Calculations on the band of the O-H stretch of OH bonded to Hf and Si (one mode per cell) at the reacting site before the step O-Hf(NEtMe)(OH)2* + H2O → O-Hf(OH)3* + HNEtMe (earlier: Hf(NEtMe)4 binds at O-H and loses NEtMe as HNEtMe, then H2O replaces the grafted group's NEtMe with OH, releasing HNEtMe (twice)) on α-cristobalite SiO<sub>2</sub>(101) slab bearing 4.9 single silanols (≡Si-OH) per square nanometer of surface (cell area 1.6 nm²) with rev-vdW-DF2 yield a mean length of the stretching bonds of 0.978 Å. With DFT-PBEsol, we obtain for the band of the antisymmetric C-H stretch of CH3 bonded to Si (6 modes per cell) at the reacting site before the step O-SiMe3* + Al2Me6 → O-Al2Me5* + SiMe4 (earlier: SiMe3(NMe2) binds at O-H and loses NMe2 as HNMe2) on hydroxylated alpha-Al<sub>2</sub>O<sub>3</sub> (0001) carrying 15.3 × 10¹⁴ bridging OH/cm² (cell area 1.4 nm²) a mean length of the stretching bonds of 1.105 Å.